HfPtGe (space group Pnma), (001) surface, 15.3 Å film; r2SCAN meta-GGA; mean distance to the closest neighbouring atom: 2.603 Å; film thickness measured between the outermost atomic centers: 13.98 Å; shortest nearest-neighbor distance: 2.499 Å
AgInSe2 (space group R-3m), Tl-on-In substitution, 1-in-7 replacement; SCAN+rVV10; computed HOMO-LUMO energy gap ΔE_HL: 0.000 eV
Cd2Hg3STe4 (space group Cm), neutral Hg monovacancy (site 3 of 3), 30-atom supercell, referenced to the pure elements; LAK (remark: doubtful: it includes the strain energy of another functional's geometry); formation energy E_f: 0.74 eV
BaSr3In2Ga2O10 (space group P1); r2SCAN meta-GGA (remark: doubtful: it includes the strain energy of another functional's geometry); excess enthalpy over a mechanical mixture of Ima2 Ba2InGaO5 and Ima2 Sr2InGaO5: 3.471 meV/atom
2H-VS2, isolated sheet, 2L; r2SCAN+rVV10; DOS near E_F (about ±0.2 eV): 0.153 states/eV per atom; electron spin polarization in an energy window around E_F: -67.88 %; maximum local spin moment: 1.016 μ_B
NbPtPd4 (space group Cmmm), neutral Nb monovacancy, 36-atom supercell; HSE06 hybrid DFT (remark: doubtful: the average over energy may be far from the value at the Fermi level itself, and can even change the other way); DOS near E_F (about ±0.4 eV): 0.453 states/eV per atom
Ni3Sn (space group I4/mmm); DFT-LDA; DOS near E_F (about ±0.4 eV): 0.987 states/eV per atom
K2Li3AgV2O8 (space group P-4); PBEsol+U; conduction-band effective mass: 1.44 m₀
Mg3Cd3S4Te2 (space group P3m1), I-on-Te substitution (next to 1 Cd and 3 Mg), 1-in-8 replacement; HSE06 hybrid DFT (remark: doubtful: the run may have ended in a false, metastable or unconverged electronic or spin state); computed largest energy gap near the Fermi level: 0.689 eV; computed HOMO-LUMO energy gap ΔE_HL: 0.000 eV; net spin magnetization integrated over the cell: 0.000 μ_B; maximum local spin moment: 0.000 μ_B
RuPdSb (space group F-43m); HSE06 hybrid DFT; DOS near E_F (about ±0.4 eV): 0.456 states/eV per atom; arithmetic mean of the Voigt and Reuss shear moduli: 53.02 GPa; modulus of elasticity (Hill average): 143.9 GPa; second-order elastic constant C11: 241.6 GPa; second-order elastic constant C12: 131.3 GPa; second-order elastic constant C44: 51.64 GPa
Fe3PtNi2 (space group P4/mmm), (110) slab, thickness t = 5.5 Å; PBEsol+DMFT; largest paramagnetic-state d-shell local moment at long times: 2.830 μ_B; max. d-shell μ_inst: 2.957 μ_B
YMnAlS4 (space group Imma), neutral Y monovacancy, 28-atom supercell; DFT-LDA (remark: not the ground state); DOS near E_F (about ±0.4 eV): 0.300 states/eV per atom; electron spin polarization in an energy window around E_F: 56.30 %; net spin magnetization integrated over the cell: 16.52 μ_B; maximum local spin moment: 3.851 μ_B
HfZrCoNi (space group Amm2); r2SCAN meta-GGA; formation energy per atom: -0.37 eV per atom
Ba2NiPtGe6 (space group Amm2); OFR2 (remark: doubtful: it includes the strain energy of another functional's geometry); formation energy per atom: -0.58 eV per atom
Rb2Cu2Mn2Te3S (space group C2); HLE17 (remark: not the ground state); maximum local spin moment: 4.426 μ_B
MnFe2Co3Ni6 (space group P2/m); DFT (PBEsol); DOS near E_F (about ±0.4 eV): 1.042 states/eV per atom; electron spin polarization in an energy window around E_F: -11.42 %; maximum local spin moment: 2.746 μ_B